| Formula | System | Method | Remark | Result |
|---|---|---|---|---|
| *CH3CH2I → *C2H5 + *I on CO*-precovered Ru(0001), 9.8 CO* nm⁻² | 1.02 nm² cell | harmonic transition-state theory on rev-vdW-DF2 | this method missed its lab check on clean surfaces' barriers | log10 of the rate constant of the forward reaction in s⁻¹ at 200 °C 5.6; log10 of the rate constant of the forward reaction in s⁻¹ at 300 °C 6.8; log10 of the rate constant of the forward reaction in s⁻¹ at 400 °C 7.7; log10 of the reverse reaction rate per site in s⁻¹ at unit coverages and 300 °C 1.2 |
| reaction AlH2(N(CH3)2)* → AlH(N(CH3)2)* + H* on Al/Cu-terminated θ-CuAl2(101) | - | harmonic transition-state theory on r2SCAN+rVV10//rev-vdW-DF2 | the same calculation in rev-vdW-DF2 missed its lab check on barriers | log10 of the rate constant of the forward reaction in s⁻¹ at 200 °C 10.7; log10 of the rate constant of the forward reaction in s⁻¹ at 300 °C 11.2; log10 of the rate constant of the forward reaction in s⁻¹ at 400 °C 11.5; log10 of the reverse reaction rate per site in s⁻¹ at unit coverages and 300 °C 10.4; log10 of the fraction of gas-phase collisions with the surface that lead to reaction at 300 °C 0.0 |
| the reaction COH* → CO* + H* on Al-terminated D023-ZrAl3(110) | - | harmonic transition-state theory on r2SCAN+rVV10//rev-vdW-DF2 | the same calculation in rev-vdW-DF2 missed its lab check on barriers | log10 of the rate constant of the forward reaction in s⁻¹ at 200 °C 8.1; log10 of the rate constant of the forward reaction in s⁻¹ at 300 °C 9.0; log10 of the rate constant of the forward reaction in s⁻¹ at 400 °C 9.6; log10 of the reverse reaction rate per site in s⁻¹ at unit coverages and 300 °C -1.0 |
| the reaction TaHCp2(NH)* → TaHCp2* + NH* on N-terminated ε-TaN(10-11) | - | harmonic transition-state theory on optB88-vdW//rev-vdW-DF2 | the same calculation in rev-vdW-DF2 missed its lab check on barriers | log10 of the rate constant of the forward reaction in s⁻¹ at 200 °C 6.3; log10 of the rate constant of the forward reaction in s⁻¹ at 300 °C 7.5; log10 of the rate constant of the forward reaction in s⁻¹ at 400 °C 8.4 |
| N2H4(ads) → NH2NH(ads) + H(ads) on Me-amd-precovered (2.5 nm⁻²) Rh(111) | 1.57 nm² cell, Me-amd: N,N'-dimethylacetamidinate | harmonic transition-state theory on r2SCAN+rVV10//rev-vdW-DF2 | the same calculation in rev-vdW-DF2 missed its lab check on clean surfaces' barriers; the slab's lower magnetic state isn't used | log10 of the rate constant of the forward reaction in s⁻¹ at 200 °C 6.2; log10 of the rate constant of the forward reaction in s⁻¹ at 300 °C 7.3; log10 of the rate constant of the forward reaction in s⁻¹ at 400 °C 8.1; log10 of the reverse reaction rate per site in s⁻¹ at unit coverages and 300 °C 2.4 |
| Cp loss from adsorbed molybdenocene dihydride, MoH2Cp2* → MoH2(Cp)* + (Cp)*, on O-precovered Mo(110) (11.4 O per nm²) | 1.75 nm² cell | harmonic transition-state theory on RPBE//rev-vdW-DF2 | an adsorbate's ring lies on the surface, and has nearly left its metal; the layer has a lower arrangement that the search missed; the barrier may be far too high, as the path may not begin at the reactant's lowest pose; the saddle has no imaginary mode on a rigid slab; the layer rearranges into a higher form than its reference, and a lower one may exist; may be too fast, as any rise to the separated fragments isn't counted; the reactant is unbound in this method, so this means little | log10 of the rate constant of the forward reaction in s⁻¹ at 200 °C 3.3; log10 of the rate constant of the forward reaction in s⁻¹ at 300 °C 4.9; log10 of the rate constant of the forward reaction in s⁻¹ at 400 °C 6.0 |
| reaction SiI2N(C(CH3)(NCH(CH3)2))(CH(CH3)2)* → iPr-amd* + SiI2* on Ni/Si-terminated NiSi(010) (axes b < a < c) | iPr-amd: N,N'-diisopropylacetamidinate | harmonic transition-state theory on rev-vdW-DF2 | this method missed its lab check on barriers | log10 of the rate constant of the forward reaction in s⁻¹ at 200 °C 6.6; log10 of the rate constant of the forward reaction in s⁻¹ at 300 °C 7.7; log10 of the rate constant of the forward reaction in s⁻¹ at 400 °C 8.5; log10 of the reverse reaction rate per site in s⁻¹ at unit coverages and 300 °C -3.7 |
| decomposition of SiHCl3* to SiCl3* + H* over silicon-terminated TaSi2(10-12) with preadsorbed iodine (6.5 atoms/nm²) | 1.53 nm² cell | harmonic transition-state theory on optB88-vdW//rev-vdW-DF2 | the same calculation in rev-vdW-DF2 missed its lab check on clean surfaces' barriers; the surface itself rearranges; an adsorbed state may be short-lived; the barrier may be too high, as the path starts above the reactants' lowest state; the layer rearranges into a higher form than its reference, and a lower one may exist; the search may have missed a lower arrangement of the layer; may be too fast, as any rise to the separated fragments isn't counted | log10 of the rate constant of the forward reaction in s⁻¹ at 200 °C -21.5; log10 of the rate constant of the forward reaction in s⁻¹ at 300 °C -15.7; log10 of the rate constant of the forward reaction in s⁻¹ at 400 °C -11.7 |